[r2SCAN+rVV10] Si(OEt)4 adsorbed on α-quartz SiO2(0001) with 9.7 geminal silanols per nm², molecular adsorption, coverage 0.70 nm⁻²: net charge of the adsorbed species by Bader partitioning = 0.06 e, E_vac(after adsorption) − E_vac(before adsorption) = -0.87 eV
[unimolecular rate theory on ωB97M-V//PBE0-D3(BJ)] gaseous MoOBr4, at 10 Pa with 100 Pa N2 as the bath gas (remark: this method missed its lab check on main-group rates; unsure, as CCSD(T) disagrees): log10 of an upper bound on the total one-step unimolecular decomposition rate in s⁻¹ at 100 °C = 0.8, log10 of an upper bound on the total one-step unimolecular decomposition rate in s⁻¹ at 200 °C = 3.0, log10 of an upper bound on the total one-step unimolecular decomposition rate in s⁻¹ at 300 °C = 4.3, log10 of an upper bound on the total one-step unimolecular decomposition rate in s⁻¹ at 400 °C = 5.0
[r2SCAN+rVV10//rev-vdW-DF2] CF3C(O)CCOH adsorbed on the Ir(211) surface (remark: the same calculation in rev-vdW-DF2 missed its lab check): adsorption energy (negative values indicate binding) = -4.97 eV, E_f (vs. H2O(g), CH4(g), HF(g), H2(g)) = 6.15 eV
[r²SCAN] MgO (Fm-3m, no. 225), Ge_i migration, path: the lowest for long-range travel within one plane, charge 0 (remark: not checked against measurements): migration energy Em at ΔV/V0 = -1.5% (hydrostatic) = 0.416 eV, migration energy Em at ΔV/V0 = +1.5% (hydrostatic) = 0.369 eV, Em at -2% biaxial (001) in-plane strain, most favourable orientation = 0.300 eV, Em at +2% biaxial (001) in-plane strain, most favourable orientation = 0.201 eV, Em under [110] uniaxial stress at -1% strain (most favourable orientation) = 0.339 eV, Em under [110] uniaxial stress at +1% strain (most favourable orientation) = 0.357 eV
[HSE06 on r2SCAN geometries] amorphous In-Ga-O with In:Ga = 1:2, Ga atom (bonded to 5 O; 3.66 Å from the defect) at an O vacancy (charge +2; the missing O was bonded to 2 In and 2 Ga; nearest metals In at 2.1 Å, Ga at 2.4 Å, Ga at 2.5 Å, In at 2.5 Å and Ga at 3.6 Å) (remark: such values missed their lab check; a learned potential made the glass): ⁷¹Ga NMR quadrupolar coupling parameter C_Q = 13.6 MHz
[PBEsol] β-Si3N4(0001) with 6.0 NH2 and 6.0 NH per nm², band of the antisymmetric N-H stretch of NH2 bonded to Si (one mode per cell) at the reacting site before the step N-HfCl3* + NH3 → N-HfCl2(NH2)* + HCl (earlier: HfCl4 binds at N-H and loses Cl as HCl), 1.5 nm² cell (remark: not checked against measurements): IR intensity per cell with the field normal to the surface = 2.6 km/mol
[r2SCAN + Boltzmann transport with a constant mean free path] pyrite-type AuSb2, r2SCAN-optimized geometry (remark: this method missed its lab check; the bands' parts of the mean Hall coefficient nearly cancel, so unequal scattering could change even its sign): apparent Hall density at T = 295 K based on the magnitude of the average RH = 5.86 ×10²² cm⁻³, Hall mobility per nanometre of carrier mean free path (T = 295 K) = 0.640 cm²/(V s)
[LAK on r2SCAN geometries] amorphous InGaZnO4, Zn atom (bonded to 4 O; 2.91 Å from the defect) at interstitial H (charge -1; as H on metal; nearest metals Ga at 1.7 Å, Zn at 1.8 Å, Ga at 2.9 Å, Zn at 2.9 Å and Ga at 3.2 Å) (remark: such values missed their lab check; a learned potential made the glass; usually not the lowest form at this charge): ⁶⁷Zn quadrupole coupling constant (C_Q) = -23.4 MHz
[HSE06 + transition-state theory with a kT/h prefactor] a Ge dangling bond (backed by two Ge and one O) near the interface of Al2O3 on Ge(001), 0.3 Å into the Ge from interface 2, the lower (001) face of Ge against Al2O3, total charge 0, reaction: Ge• + HF → Ge-F + H (remark: one path at one site in one model; the released atom ends up bonded, not free; not checked against measurements): log10(k_reverse [s⁻¹]) at 125 °C, incl. ZPE = 10.7, log10(k_reverse [s⁻¹]) at 400 °C, incl. ZPE = 11.8
[r2SCAN + harmonic transition-state theory] a Si dangling bond (backed by two N and one O) near the interface of Si2N2O on Si(001), 3.5 Å into the amorphous Si2N2O from interface 1, total charge 0, reaction: Si-H + HF → Si-F + H2 (remark: one path at one site in one model; the products have a lower arrangement; only H's modes are counted; no tunnelling; not checked against measurements): ratio of reverse rate constants for H and D, kr(H)/kr(D), at 125 °C = 2.1, ratio of reverse rate constants for H and D, kr(H)/kr(D), at 400 °C = 2.0
[r2SCAN-D4//ωB97X-D3(BJ)] polar dissociation of an isolated WSCl4 molecule to WSCl3⁺ and Cl⁻ by electron impact (remark: not checked against measurements): thermodynamic threshold energy at 0 K = 7.09 eV
[PBEsol at r2SCAN's lattice] wurtzite GaN (P6_3mc, no. 186), H_i-Fe_Ga, charge 0, Cs symmetry, local vibrational mode: the 3rd highest of 4, a bend or wag of H across its bond to N: harmonic frequency = 861 cm^-1